Computed values

BaAu2Al3 (No. 63) was studied in DFT-r2SCAN, where its width of hyperbolic range equals 0.00 eV and its mean interband ε2 from 800 to 2500 nm equals 30.
Within DFT-r2SCAN, La2MgCu (No. 123) is found to have a width of hyperbolic range of 0.00 eV and a mean interband ε2 from 800 to 2500 nm of 33.
Ho2Mo2C3 (No. 12) was studied in DFT-r2SCAN, where its width of hyperbolic range equals 0.00 eV and its mean interband ε2 from 800 to 2500 nm equals 33.
Y5Au4Ga (No. 123) was studied in DFT-r2SCAN, where its width of hyperbolic range equals 0.00 eV and its mean interband ε2 from 800 to 2500 nm equals 37.
Within r²SCAN+rVV10, AgCoTe2 (No. 166) is found to have a width of hyperbolic range of 0.07 eV and a mean interband ε2 from 800 to 2500 nm of 7.0.
Mg2PdPt (No. 139) was studied in DFT-r2SCAN, where its width of hyperbolic range equals 0.00 eV and its mean interband ε2 from 800 to 2500 nm equals 29.
Within DFT-r2SCAN, Ti2NbMo (Cmcm) is found to have a width of hyperbolic range of 0.00 eV and a mean interband ε2 from 800 to 2500 nm of 53.
Ti2NbBi (No. 123) was studied in DFT-r2SCAN, where its width of hyperbolic range equals 0.00 eV and its mean interband ε2 from 800 to 2500 nm equals 39.
Within DFT-r2SCAN, Y4IrPd2 (No. 166) is found to have a width of hyperbolic range of 0.00 eV and a mean interband ε2 from 800 to 2500 nm of 38.
Pt8Zn2Ge (No. 12) was studied in DFT-r2SCAN, where its width of hyperbolic range equals 0.00 eV and its mean interband ε2 from 800 to 2500 nm equals 51.
Zr6SiBi2 (No. 189) was studied in DFT-r2SCAN, where its width of hyperbolic range equals 0.00 eV and its mean interband ε2 from 800 to 2500 nm equals 34.
Within DFT-r2SCAN, Sr2Rh4GaSb3 (P-4m2) is found to have a width of hyperbolic range of 0.00 eV and a mean interband ε2 from 800 to 2500 nm of 34.
SrPd5P3 (No. 63) was studied in DFT-r2SCAN, where its width of hyperbolic range equals 0.00 eV and its mean interband ε2 from 800 to 2500 nm equals 36.
Ni4ZnB (No. 71) was studied in DFT-r2SCAN, where its width of hyperbolic range equals 0.00 eV and its mean interband ε2 from 800 to 2500 nm equals 56.
AgZnGa6 (No. 12) was studied in DFT-r2SCAN, where its width of hyperbolic range equals 0.00 eV and its mean interband ε2 from 800 to 2500 nm equals 86.
Within DFT-r2SCAN, Sc4BiS2 (Cmcm) is found to have a width of hyperbolic range of 0.00 eV and a mean interband ε2 from 800 to 2500 nm of 33.
Within DFT-r2SCAN, BaRhPdAs2 (No. 119) is found to have a width of hyperbolic range of 0.00 eV and a mean interband ε2 from 800 to 2500 nm of 18.
Within DFT-r2SCAN, La3Y (No. 65) is found to have a width of hyperbolic range of 0.00 eV and a mean interband ε2 from 800 to 2500 nm of 58.
TiMo7 (No. 166) was studied in DFT-r2SCAN, where its width of hyperbolic range equals 0.00 eV and its mean interband ε2 from 800 to 2500 nm equals 44.
La3Ni2Ag4 (No. 12) was studied in DFT-r2SCAN, where its width of hyperbolic range equals 0.00 eV and its mean interband ε2 from 800 to 2500 nm equals 37.
Within DFT-r2SCAN, TbRhSi3 (No. 107) is found to have a width of hyperbolic range of 0.00 eV and a mean interband ε2 from 800 to 2500 nm of 32.
Pt2AuGa4 (No. 12) was studied in DFT-r2SCAN, where its width of hyperbolic range equals 0.00 eV and its mean interband ε2 from 800 to 2500 nm equals 33.
Within DFT-r2SCAN, BaAu6Sn4 (P-6) is found to have a width of hyperbolic range of 0.00 eV and a mean interband ε2 from 800 to 2500 nm of 65.
HfNb6Mo2 (No. 12) was studied in DFT-r2SCAN, where its width of hyperbolic range equals 0.00 eV and its mean interband ε2 from 800 to 2500 nm equals 50.